formula, space group, functional, result
HfRhIr, No. 194, r2SCAN, unscreened intraband plasma energy 4.42 eV; lowest of the three principal unscreened plasma energies 3.74 eV; lowest plasmon energy 10.73 eV; solar absorptivity of the opaque material 46 %; fraction of daylight transmitted by a 10-nm-thick film 21 %; width of the hyperbolic frequency range 0.00 eV
nickel digermanide (NiGe2), No. 225, r2SCAN, unscreened intraband plasma energy 6.53 eV; lowest plasmon energy 18.34 eV; solar absorptivity of the opaque material 38 %; fraction of daylight transmitted by a 10-nm-thick film 12 %; avg. Im ε_inter for λ from 800 to 2500 nm 20
TiCoNiIn, No. 216, r2SCAN, unscreened intraband plasma energy 3.00 eV; lowest plasmon energy 14.18 eV; solar absorptivity of the opaque material 49 %; fraction of daylight transmitted by a 10-nm-thick film 28 %; avg. Im ε_inter for λ from 800 to 2500 nm 17
HfNb2Ga4, No. 139, r2SCAN, unscreened intraband plasma energy 2.73 eV; lowest plasmon energy 16.93 eV; solar absorptivity of the opaque material 45 %; fraction of daylight transmitted by a 10-nm-thick film 26 %; width of the hyperbolic frequency range 0.00 eV; avg. Im ε_inter for λ from 800 to 2500 nm 40
AuCr4S8, No. 216, r2SCAN, unscreened intraband plasma energy 2.13 eV; lowest plasmon energy 20.45 eV; solar absorptivity of the opaque material 65 %; fraction of daylight transmitted by a 10-nm-thick film 55 %; avg. Im ε_inter for λ from 800 to 2500 nm 15
Th2IrBr2, No. 166, r²SCAN+rVV10, unscreened intraband plasma energy 2.43 eV; lowest of the three principal unscreened plasma energies 0.44 eV; lowest plasmon energy 4.29 eV; width of the transparent window on the high-energy side of the plasmon 0.00 eV; solar absorptivity of the opaque material 66 %; fraction of daylight transmitted by a 10-nm-thick film 63 %
TaNb2In, P4/mmm, r2SCAN, unscreened intraband plasma energy 3.77 eV; lowest of the three principal unscreened plasma energies 2.88 eV; lowest plasmon energy 19.52 eV; solar absorptivity of the opaque material 42 %; fraction of daylight transmitted by a 10-nm-thick film 17 %; width of the hyperbolic frequency range 0.00 eV
MgPd2Au, No. 123, r2SCAN, unscreened intraband plasma energy 6.10 eV; lowest of the three principal unscreened plasma energies 5.82 eV; negative of the ratio of the real to the imaginary part of the permittivity at 633 nm 0.19; solar absorptivity of the opaque material 38 %; fraction of daylight transmitted by a 10-nm-thick film 23 %; width of the hyperbolic frequency range 0.00 eV
Nb5Pd4As4, No. 87, r2SCAN, unscreened intraband plasma energy 2.42 eV; lowest of the three principal unscreened plasma energies 2.31 eV; lowest plasmon energy 21.16 eV; solar absorptivity of the opaque material 44 %; fraction of daylight transmitted by a 10-nm-thick film 22 %; width of the hyperbolic frequency range 0.00 eV
Sc2MgPt4Zn, No. 166, r2SCAN, unscreened intraband plasma energy 6.89 eV; lowest plasmon energy 11.93 eV; negative of the ratio of the real to the imaginary part of the permittivity at 633 nm 1.9; solar absorptivity of the opaque material 27 %; fraction of daylight transmitted by a 10-nm-thick film 54 %; width of the hyperbolic frequency range 0.00 eV
YScRh2, No. 225, r2SCAN, unscreened intraband plasma energy 4.85 eV; lowest plasmon energy 11.37 eV; negative of the ratio of the real to the imaginary part of the permittivity at 633 nm 0.40; solar absorptivity of the opaque material 41 %; fraction of daylight transmitted by a 10-nm-thick film 44 %; avg. Im ε_inter for λ from 800 to 2500 nm 33
VRuBi, No. 129, r²SCAN+rVV10, unscreened intraband plasma energy 3.44 eV; lowest of the three principal unscreened plasma energies 2.06 eV; lowest plasmon energy 14.74 eV; solar absorptivity of the opaque material 41 %; fraction of daylight transmitted by a 10-nm-thick film 15 %; width of the hyperbolic frequency range 0.00 eV
Au2SnSb, No. 123, r2SCAN, unscreened intraband plasma energy 9.49 eV; lowest of the three principal unscreened plasma energies 9.23 eV; lowest plasmon energy 9.95 eV; negative of the ratio of the real to the imaginary part of the permittivity at 633 nm 0.96; solar absorptivity of the opaque material 15 %; fraction of daylight transmitted by a 10-nm-thick film 14 %
La4MgRu, F-43m, r2SCAN, unscreened intraband plasma energy 1.29 eV; lowest plasmon energy 10.19 eV; negative of the ratio of the real to the imaginary part of the permittivity at 633 nm 0.41; solar absorptivity of the opaque material 35 %; fraction of daylight transmitted by a 10-nm-thick film 23 %; avg. Im ε_inter for λ from 800 to 2500 nm 57
ZnIn4Ga5, No. 5, r2SCAN, unscreened intraband plasma energy 6.85 eV; lowest of the three principal unscreened plasma energies 6.34 eV; lowest plasmon energy 12.42 eV; negative of the ratio of the real to the imaginary part of the permittivity at 633 nm 1.8; solar absorptivity of the opaque material 13 %; fraction of daylight transmitted by a 10-nm-thick film 11 %
α-tungsten monoboride, No. 141, r2SCAN, unscreened intraband plasma energy 5.91 eV; lowest of the three principal unscreened plasma energies 4.95 eV; negative of the ratio of the real to the imaginary part of the permittivity at 633 nm 0.03; solar absorptivity of the opaque material 34 %; fraction of daylight transmitted by a 10-nm-thick film 14 %; width of the hyperbolic frequency range 0.00 eV
CaPd4Sb2, No. 136, r2SCAN, unscreened intraband plasma energy 3.50 eV; lowest of the three principal unscreened plasma energies 3.02 eV; lowest plasmon energy 13.11 eV; negative of the ratio of the real to the imaginary part of the permittivity at 633 nm 0.51; solar absorptivity of the opaque material 38 %; fraction of daylight transmitted by a 10-nm-thick film 36 %
SrMgAl, No. 74, r2SCAN, unscreened intraband plasma energy 4.66 eV; lowest of the three principal unscreened plasma energies 3.99 eV; lowest plasmon energy 10.94 eV; negative of the ratio of the real to the imaginary part of the permittivity at 633 nm 0.59; solar absorptivity of the opaque material 33 %; fraction of daylight transmitted by a 10-nm-thick film 34 %
lanthanum aluminum germanide (LaAlGe), No. 194, r2SCAN, unscreened intraband plasma energy 2.75 eV; lowest of the three principal unscreened plasma energies 2.36 eV; lowest plasmon energy 13.66 eV; negative of the ratio of the real to the imaginary part of the permittivity at 633 nm 0.14; solar absorptivity of the opaque material 45 %; fraction of daylight transmitted by a 10-nm-thick film 34 %
Ti2Fe3Ge, No. 194, r2SCAN, unscreened intraband plasma energy 2.67 eV; lowest of the three principal unscreened plasma energies 2.26 eV; lowest plasmon energy 18.77 eV; solar absorptivity of the opaque material 40 %; fraction of daylight transmitted by a 10-nm-thick film 19 %; width of the hyperbolic frequency range 0.00 eV
Ba2Au4In3Ga, No. 115, r2SCAN, unscreened intraband plasma energy 4.41 eV; lowest of the three principal unscreened plasma energies 3.35 eV; lowest plasmon energy 9.93 eV; negative of the ratio of the real to the imaginary part of the permittivity at 633 nm 0.78; solar absorptivity of the opaque material 33 %; fraction of daylight transmitted by a 10-nm-thick film 30 %
CaPt2Ga2, No. 139, r2SCAN, unscreened intraband plasma energy 4.73 eV; lowest of the three principal unscreened plasma energies 4.22 eV; lowest plasmon energy 3.09 eV; width of the transparent window on the high-energy side of the plasmon 0.00 eV; negative of the ratio of the real to the imaginary part of the permittivity at 633 nm 0.50; solar absorptivity of the opaque material 36 %
Ba3Al3Si2, Cmcm, r2SCAN, unscreened intraband plasma energy 2.03 eV; lowest of the three principal unscreened plasma energies 1.19 eV; lowest plasmon energy 10.85 eV; solar absorptivity of the opaque material 55 %; fraction of daylight transmitted by a 10-nm-thick film 33 %; width of the hyperbolic frequency range 0.22 eV
CaIrPtGe2, P4/nmm, r2SCAN, unscreened intraband plasma energy 4.18 eV; lowest of the three principal unscreened plasma energies 2.80 eV; lowest plasmon energy 14.98 eV; negative of the ratio of the real to the imaginary part of the permittivity at 633 nm 0.28; solar absorptivity of the opaque material 42 %; fraction of daylight transmitted by a 10-nm-thick film 28 %
Sr2Co4GaSi3, No. 99, r2SCAN, unscreened intraband plasma energy 3.20 eV; lowest of the three principal unscreened plasma energies 3.09 eV; lowest plasmon energy 14.67 eV; solar absorptivity of the opaque material 50 %; fraction of daylight transmitted by a 10-nm-thick film 36 %; width of the hyperbolic frequency range 0.00 eV
La2YTe4, No. 122, r²SCAN+rVV10, unscreened intraband plasma energy 2.15 eV; lowest of the three principal unscreened plasma energies 2.07 eV; lowest plasmon energy 15.26 eV; solar absorptivity of the opaque material 68 %; fraction of daylight transmitted by a 10-nm-thick film 48 %; width of the hyperbolic frequency range 0.00 eV
Ca3Mg3InGa2, No. 189, r2SCAN, unscreened intraband plasma energy 3.97 eV; lowest of the three principal unscreened plasma energies 2.83 eV; lowest plasmon energy 11.61 eV; negative of the ratio of the real to the imaginary part of the permittivity at 633 nm 0.50; solar absorptivity of the opaque material 36 %; fraction of daylight transmitted by a 10-nm-thick film 24 %
MgPd2ZnGa, P21/m, r2SCAN, unscreened intraband plasma energy 5.99 eV; lowest of the three principal unscreened plasma energies 5.03 eV; lowest plasmon energy 15.11 eV; negative of the ratio of the real to the imaginary part of the permittivity at 633 nm 0.75; solar absorptivity of the opaque material 33 %; fraction of daylight transmitted by a 10-nm-thick film 36 %
HfTiInN, No. 164, r2SCAN, unscreened intraband plasma energy 3.23 eV; lowest of the three principal unscreened plasma energies 2.26 eV; lowest plasmon energy 14.56 eV; solar absorptivity of the opaque material 45 %; fraction of daylight transmitted by a 10-nm-thick film 21 %; width of the hyperbolic frequency range 0.00 eV
ScZr6Co2, No. 71, r2SCAN, unscreened intraband plasma energy 1.74 eV; lowest plasmon energy 16.12 eV; negative of the ratio of the real to the imaginary part of the permittivity at 633 nm 0.09; solar absorptivity of the opaque material 39 %; fraction of daylight transmitted by a 10-nm-thick film 20 %; width of the hyperbolic frequency range 0.00 eV
Sr3Ag2Si4, C2/m, r2SCAN, unscreened intraband plasma energy 3.07 eV; lowest of the three principal unscreened plasma energies 1.65 eV; lowest plasmon energy 12.55 eV; solar absorptivity of the opaque material 58 %; fraction of daylight transmitted by a 10-nm-thick film 40 %; width of the hyperbolic frequency range 0.23 eV
MgNbIrCu, No. 216, r2SCAN, unscreened intraband plasma energy 3.14 eV; lowest plasmon energy 14.71 eV; negative of the ratio of the real to the imaginary part of the permittivity at 633 nm 0.02; solar absorptivity of the opaque material 45 %; fraction of daylight transmitted by a 10-nm-thick film 21 %; avg. Im ε_inter for λ from 800 to 2500 nm 30